First-principles data

According to r2SCAN meta-GGA, monoclinic LiSm₂OsO₆ [No. 14] (remark: 4f moments left out) has a magnetic moment per atom of 0.00 μB/atom. At the r2SCAN meta-GGA level, tetragonal MgIn₂SnN₄ [No. 121] shows a magnetic moment per atom of 0.00 μB/atom. At the r2SCAN+U level, orthorhombic BiScCr₂O₈ [No. 22] shows a magnetic moment per atom of 0.17 μB/atom. According to r2SCAN meta-GGA, rhombohedral HoMg₂Co₉ [No. 166] (remark: 4f moments left out) has a magnetic moment per atom of 1.19 μB/atom.